Task: estimate the DFT (PBEsol) result for elemental iron [#229] ((110)[1-10] shear loading, all other σij = 0).
Answer: cell magnetic moment M_tot (1 atoms, 0% shear strain) 2.1 Bohr magnetons, cell magnetic moment M_tot (1 atoms, 1.4% shear strain) 2.1 Bohr magnetons, cell magnetic moment M_tot (1 atoms, 3.5% shear strain) 2.1 Bohr magnetons, cell magnetic moment M_tot (1 atoms, 7% shear strain) 2.1 Bohr magnetons, cell magnetic moment M_tot (1 atoms, 10.5% shear strain) 2.12 Bohr magnetons and cell magnetic moment M_tot (1 atoms, 14% shear strain) 2.14 Bohr magnetons

Task: estimate the DFT (r2SCAN) result for an ordered alloy with Fe on 1 of 8 Ga sites in GaN [P63mc] (wurtzite structure, neutral Ga7FeN8 cell of symmetry P3m1, in tension along [0001], other stresses relaxed).
Answer: total magnetisation of a 16-atom cell strained 12.5% in tension 5 Bohr magnetons, total magnetisation of a 16-atom cell strained 13.9% in tension 5 Bohr magnetons, total magnetisation of a 16-atom cell strained 15% in tension 5 Bohr magnetons, total magnetisation of a 16-atom cell strained 15.6% in tension 5 Bohr magnetons, total magnetisation of a 16-atom cell strained 16.2% in tension 5 Bohr magnetons and total magnetisation of a 16-atom cell strained 17.5% in tension 5 Bohr magnetons

Task: estimate the DFT (PBEsol) result for cobalt metal [#194] (pulled along [2-1-10] under a steady isostatic pressure of 4 GPa, otherwise free to deform, stress and strain zeroed after pressurization).
Answer: total magnetisation of a 2-atom cell strained 8.4% in tension 3.19 Bohr magnetons and total magnetisation of a 2-atom cell strained 10% in tension 3.21 Bohr magnetons

Task: estimate the DFT (r2SCAN) result for an ordered alloy with calcium at a site fraction x = 1/8 on the aluminum sublattice of aluminium nitride [#186] (wurtzite structure, neutral Al7CaN8 cell of symmetry Cm, in tension along [0001], other stresses relaxed) (remark: the cell distorts with no load, and only one orientation of that was followed).
Answer: total magnetisation of a 16-atom cell strained 11.7% in tension 1 Bohr magnetons, total magnetisation of a 16-atom cell strained 12.2% in tension 1 Bohr magnetons, total magnetisation of a 16-atom cell strained 12.5% in tension 1 Bohr magnetons and total magnetisation of a 16-atom cell strained 12.8% in tension 1 Bohr magnetons